1. OPb (No. 62), -2% biaxial strain parallel to (100): LDA (VWN) theoretical band gap 1.6 eV; vs lab value: unstrained OPb (phase not stated): band gap 1.9 eV (298 K)
2. Mg2SeTe (No. 122), +0.75% biaxial strain parallel to (100): PET-OMat-S (machine-learned potential) volume 31 Å³/atom
3. La4Pd3O8 (I4/mmm), -0.8% biaxial strain in the (001) plane: MACE-MPA-0 (machine-learned potential) lowest optical phonon at the zone centre (negative if imaginary) -65.28 cm⁻¹
4. AgIrNbPt (No. 47): GGA-PBEsol density of states within about 0.2 eV of the Fermi level 1.053 states/eV per atom, mean Fermi velocity 2.920 10⁵ m/s, shear modulus (Hill average) 69.29 GPa, Young's modulus (Hill average) 190.2 GPa, Drude plasma energy (mean over directions) 4.715 eV, resistivity times mean free path, ρλ (mean over directions) 8.394 10⁻¹⁶ Ω m²